At the r²SCAN + T-matrix and Boltzmann transport level, the In vacancy in indium phosphide (defect charge -3, carrier-phonon scattering not included) (remark: this method missed its lab check on dopants that give free carriers; the defect's scattering is probably a little low; the change in the bonds probably reaches beyond the atoms calculated; a lower structure may have been missed; this charge state may not be the stable one) shows a kL (300 K, defect conc. 1e17 cm⁻³) of 63.5 W/m·K, a phonon thermal conductivity at 300 K and a defect density of 1 × 10¹⁸ cm⁻³ of 58.2 W/m·K, a phonon contribution to the thermal conductivity at 300 K with 1 × 10¹⁹ defects per cm³ of 37.8 W/m·K and a κ_latt(300 K) at a defect concentration of 1×10²⁰ cm⁻³ of 15.7 W/m·K.
According to PBEsol ΔSCF on r²SCAN+rVV10 geometries, a surface Hf atom (bonded to 5 F, and to F of the adsorbate; 0.1 Å above the adsorbate-free surface's top heavy atom) beside reacted F2 (split into 2 × F (on Hf)) on fluorinated monoclinic HfO2(-111), with 18.3 F per nm² (coverage 0.76 per nm²) (remark: its lab check passed, but had no case like this; the surface is metastable, as it has a lower form; other products may be lower; less sure for a transition metal in a compound) has a hafnium 4f7/2 core-electron binding energy shift (ΔCEBE) from the same level in the substrate of 2.03 eV.
At the r2SCAN meta-GGA level, an O atom (bonded to 2 In and 1 Ga; 2.55 Å from the defect) at an O vacancy holding one H (charge +1; as H on metal; the missing O was bonded to 2 In and 2 Ga; nearest metals Ga at 1.9 Å, In at 2.2 Å, Ga at 2.6 Å, In at 2.8 Å and In at 3.5 Å) in non-crystalline InGaZnO4 formed by cooling at 270 kelvin per picosecond (remark: such values missed their lab check; a learned potential made the glass) shows an oxygen-17 quadrupolar coupling C_Q of 4.74 MHz and a η (EFG) of 0.45.
According to r2SCAN meta-GGA, an In atom (bonded to 4 O and 1 H; to 5 O without the defect; 1.99 Å from the defect) at an O vacancy holding one H (charge +1; as H on metal; the missing O was bonded to 3 In and 1 Zn; nearest metals In at 2.1 Å, In at 2.2 Å, Zn at 2.4 Å, In at 2.8 Å and In at 3.4 Å) in amorphous In-Ga-Zn-O (In:Ga:Zn = 10:1:1) (remark: such values missed their lab check, which had only other elements; a learned potential made the glass) has a nuclear quadrupole interaction constant C_Q(¹¹⁵In) of 158 MHz and a η (EFG) of 0.33.
According to PBE0-D3(BJ)/SMD//B3LYP-D4 with 12 explicit outer waters, the acid dissociation equilibrium [Ga(H2O)6]³⁺ ⇌ [Ga(OH)(H2O)5]²⁺ + H⁺ in water (remark: the same calculation in ωB97M-V/SMD missed its lab check; the method's mean absolute error on like measurements is 2.2 log units; a structure keeps a stray imaginary mode) has an ionisation constant pKa at 25 °C of 0.6.
According to r²SCAN on r²SCAN+rVV10 geometries, an S atom (in C2H5S; bonded to C, and to 3 Co of the surface) of the adsorbed product of the step EtSH → SEt* + H* (EtSH dissociates at a bond to H) on bare Co(0001) (coverage 1.19 per nm²) (remark: the product may have lower forms) has a Bader effective charge of sulfur in the ground state of -0.48 e, a Bader charge on S in the core-hole state, including the charge of the hole of -0.41 e and an increase in the adsorbate's Bader electron population with the core hole (an overestimate of the charge transfer) of 0.79.
At the DFT (PBEsol) level, the rock-salt TiN(001) / L12 Al3Sc(111) junction (ordered bottom → top, 10:3 lateral supercell, strained ≤1.8%, close-packed directions in parallel) (remark: the same calculation in r2SCAN missed its lab check; an idealized interface) shows a Wad (Al3Sc on TiN) of 1.43 J/m2.
At the RPBE//rev-vdW-DF2 level, NH2* + O* → NH* + OH* on Si-terminated C54-TiSi2(111) (remark: the surface itself rearranges) shows an activation barrier with respect to the separately adsorbed reactants of 1.15 eV.